We ran r²SCAN on Ca1 Ge1 O6 Se1 (space group P312, trigonal) (remark: signs depend on the cell's orientation) and found that its r22 (ionic) is -0.05 pm/V and its r41 (ionic) is -0.05 pm/V.
When alpha-Sn$_{2}$P$_{2}$O$_{7}$ is calculated with HSE06, the high-frequency dielectric constant is 3.26, the refractive index (RI) is 1.81, the optical anisotropy Δn is 0.036, the below-bandgap Fresnel reflectance is 0.083 and the electronic contribution to the polarizability is 17.5 Å³ per formula unit.
We ran r2SCAN+SOC on positive charge carriers (holes) in trigonal Te (remark: The undoped crystal's own electrons and holes change the coefficient by 10 μV/K or more up to 10¹⁸ per cm³ at 300 K, up to 10¹⁹ at 600 K and up to 10²⁰ at 900 K, and the second set's often at heavier doping and lower temperature too. Those values hang on the gap, and on giving electrons and holes the same relaxation time. r2SCAN usually makes a gap too narrow. HSE06 gives these bands a gap of 0.37 eV) and found that its Seebeck coefficient at 600 K and a carrier concentration of 1e+18 cm⁻³ is 71 μV K⁻¹, its Seebeck coefficient at 600 K and a carrier concentration of 1e+19 cm⁻³ is 292 μV K⁻¹, its Seebeck coefficient at 600 K and a carrier concentration of 1e+20 cm⁻³ is 202 μV K⁻¹ and its Seebeck coefficient at 600 K and a carrier concentration of 1e+21 cm⁻³ is 85 μV K⁻¹.
When Na3NpO4 (space group Fmmm) is calculated with r²SCAN, the magnetization M is 0.00 Bohr magnetons per atom.
We ran r²SCAN on Ga1 O1 (space group Imm2, orthorhombic) (temperature: 600 K) and found that its 50% thermal conductivity accumulation frequency at 100 nm grain size is 98 cm⁻¹ and its 90% thermal conductivity accumulation frequency at 100 nm grain size is 198 cm⁻¹.
We ran r²SCAN on In2 Pt3 (space group P6$_{3}$/mmc, hexagonal) (temperature: 600 K) (remark: metallic, and in good metals electrons carry most of the heat; the lattice part leaves out scattering by electrons, so may be too high) and found that its phononic part of the thermal conductivity is 1.3 W/(m K), its monoisotopic lattice thermal conductivity is 1.3 W/(m K), its lattice contribution to the thermal conductivity with 100 nm grains is 1.1 W/(m K), its phonon thermal diffusivity D$_{ph}$ is 0.58 mm²/s, its ρc_v is 2.18 MJ/(m³ K) and its specific-heat-weighted anharmonic phonon linewidth in percent of frequency is 6.1.
When Ba1 F7 Nb1 (space group P2$_{1}$/m, monoclinic) is calculated with r²SCAN, the high-frequency dielectric constant is 2.48, the ionic dielectric constant is 6.30, the refractive index (RI) is 1.57, the optical anisotropy Δn is 0.033, the below-bandgap Fresnel reflectance is 0.050 and the electronic contribution to the polarizability is 10.3 Å³ per formula unit.
We ran r²SCAN on edgarbaileyite (Hg$_{6}$Si$_{2}$O$_{7}$) and found that its frequency of the highest polar LO mode is 1142 cm⁻¹.
When Ru (space group P6$_{3}$/mmc, hexagonal) is calculated with r²SCAN, the lattice vibrational free energy at 50 K is 32 meV/atom, the lattice vibrational free energy at 100 K is 30 meV/atom, the lattice vibrational free energy at 200 K is 14 meV/atom, the lattice vibrational free energy at 298 K is -13 meV/atom, the lattice vibrational free energy at 600 K is -139 meV/atom and the lattice vibrational free energy at 1000 K is -364 meV/atom.
When Ga2 Hf6 Ni1 (space group P$\bar{6}$2m, hexagonal) is calculated with PBEsol+SOC, the λ is 0.77, the share of the total EPC constant due to the three lowest-frequency phonon branches is 47 %, the SC transition temperature (Tc) is 3.3 K, the anisotropic T$_{c}$ is 3.8 K, the T$_{c}$^McMillan is 3.6 K and the superconducting transition temperature from the Allen–Dynes formula is 3.8 K.
When chalcopyrite AgAlS$_{2}$ is calculated with r²SCAN, the specific heat c at T = 300 K is 0.443 J/(g K).
When Ca1 Mo1 O4 (space group I4$_{1}$/amd, tetragonal) (temperature: 300 K) is calculated with r²SCAN, the 50% thermal conductivity accumulation frequency at 100 nm grain size is 67 cm⁻¹ and the 90% thermal conductivity accumulation frequency at 100 nm grain size is 232 cm⁻¹.
When electron carriers in O12 Pb4 Ti1 Zr3 (space group Cm, monoclinic) is calculated with HSE06+SOC, the Seebeck coefficient at 300 K and a carrier concentration of 1e+18 cm⁻³ is -409 μV K⁻¹, the Seebeck coefficient at 300 K and a carrier concentration of 1e+19 cm⁻³ is -224 μV K⁻¹, the Seebeck coefficient at 300 K and a carrier concentration of 1e+20 cm⁻³ is -92 μV K⁻¹ and the Seebeck coefficient at 300 K and a carrier concentration of 1e+21 cm⁻³ is -29 μV K⁻¹.
When Sc3Cu4Ge4 (space group Immm) is calculated with r²SCAN, the T$_{c}$ (μ* = 0.10) is 0.00 K and the T$_{c}$ (μ* = 0.16) is 0.00 K.
When positive charge carriers (holes) in Mo1 Te4 W1 (space group Cmm2, orthorhombic) is calculated with HSE06+SOC, the Seebeck coefficient at 300 K and a carrier concentration of 1e+18 cm⁻³ is 496 μV K⁻¹, the Seebeck coefficient at 300 K and a carrier concentration of 1e+19 cm⁻³ is 300 μV K⁻¹, the Seebeck coefficient at 300 K and a carrier concentration of 1e+20 cm⁻³ is 122 μV K⁻¹ and the Seebeck coefficient at 300 K and a carrier concentration of 1e+21 cm⁻³ is 37 μV K⁻¹.
We ran HSE06+SOC on Ba1 Cu1 Te3 Y1 (space group Cmcm, orthorhombic) and found that its thermoelectric power of the undoped crystal parallel to the a axis at 600 K is -120 μV K⁻¹, its thermoelectric power of the undoped crystal parallel to the a axis at 900 K is -137 μV K⁻¹, its Seebeck coefficient S$_{b}$ of the undoped material at 600 K is -54 μV K⁻¹, its Seebeck coefficient S$_{b}$ of the undoped material at 900 K is -33 μV K⁻¹, its S$_{c}$ (undoped, 600 K) is 287 μV K⁻¹ and its S$_{c}$ (undoped, 900 K) is 207 μV K⁻¹.